First-principles data

## KNpO2(CO3) (P63/mmc, No. 194)
r2SCAN+U results
formation energy: -2.55 eV per atom

## K3Ag(SO4)2 (P-3m1, No. 164)
DFT-r2SCAN results
formation energy: -1.76 eV per atom

## Ti11Sb5 (I422, No. 97)
DFT-r2SCAN results
formation energy: -0.50 eV per atom

## TlAsTeO6 (P312, No. 149)
DFT-r2SCAN results
formation energy: -1.14 eV per atom

## Pd4Pt5Zn (P4/mmm, No. 123)
DFT-r2SCAN results
formation energy: -0.15 eV per atom

## C11H10F2O2 (P-1, No. 2)
r2SCAN+rVV10 results
formation energy: -0.38 eV per atom

## Cu3TeS3F (R3m)
DFT-r2SCAN results
formation energy: -0.48 eV per atom

## KNa4Cu3Cl12 (Im-3, No. 204)
DFT-r2SCAN results
formation energy: -1.36 eV per atom

## BiPdPtO6 (P-31c, No. 163)
DFT-r2SCAN results
formation energy: -0.74 eV per atom

## Pt3Sn4 (C2/m)
DFT-r2SCAN results
formation energy: -0.47 eV per atom

## KAg2CuTe2 (C2/m)
r2SCAN+rVV10 results
formation energy: -0.40 eV per atom

## RbPb2F7 (Cmmm, No. 65)
DFT-r2SCAN results
formation energy: -2.41 eV per atom

## Ca2Co2AlC (Immm, No. 71)
DFT-r2SCAN results
formation energy: -0.16 eV per atom

## Cr(Se2O5)(HSeO3) (Pnma, No. 62)
r2SCAN+U results
formation energy: -1.19 eV per atom

## ordered Ta0.5Nb0.5SiAs (P4mm, No. 99)
DFT-r2SCAN results
formation energy: -0.60 eV per atom

## CaMnFeAs2 (I-4m2)
DFT-r2SCAN results
formation energy: -0.68 eV per atom